First-principles data

[r2SCAN] tetragonal yttrium bismuth oxide Y2BiO2 (I4/mmm, #139): real part of the dielectric function at 633 nm = 0.38, imaginary part of the dielectric function at 633 nm = 0.43
[r2SCAN] orthorhombic Ni-Zn compound Ni3Zn (Pmmn, #59): real part of the dielectric function at 633 nm = -13, imaginary part of the dielectric function at 633 nm = 19